First-principles data

## clean (110) facet of W, reaction [C2H5O]* + HfI4 → I* + [C2H5O]HfI3 at a full inhibitor layer of ethanol (bound by EtOH → C2H5O* + ½ H2; 6.7 per nm²), at a gas pressure of 10 Pa, in a 1.48 nm² simulation cell
transition-state theory on rev-vdW-DF2//r2SCAN+rVV10 results
remark: not checked against measurements; a lower path may exist; from a constrained structure, not a true saddle; the separated products may be too high; with estimated vibrations
log10 of net reaction events per site per second at 150 °C, disregarding competing reactions: -6.4
log10 of net reaction events per site per second at 250 °C, disregarding competing reactions: -5.6
log10 of net reaction events per site per second at 350 °C, disregarding competing reactions: -5.0

## amorphous SiO$_2$ with 4.1 OH/nm², reaction O-H* + HfCp2Cl2 → O-Hf(C5H5)Cl2* + CpH (HfCp2Cl2 = dichlorobis(cyclopentadienyl)hafnium) at a full inhibitor layer of bis(dimethylamino)dimethylsilane (bound by SiMe2(NMe2)2 + H* → SiC4H12N* + C2H7N; 2.1 per nm²), less one molecule per cell,, at a gas pressure of 10 Pa, in a 1.45 nm² simulation cell
transition-state theory on rev-vdW-DF2//r2SCAN+rVV10 results
remark: not checked against measurements; one patch of a glass that a learned potential made; the reference layer relaxed to a lower form; the slab has a lower form; with estimated vibrations
log10 of net reaction events per site per second at 150 °C, disregarding competing reactions: -10.3
log10 of net reaction events per site per second at 250 °C, disregarding competing reactions: -8.6
log10 of net reaction events per site per second at 350 °C, disregarding competing reactions: -7.5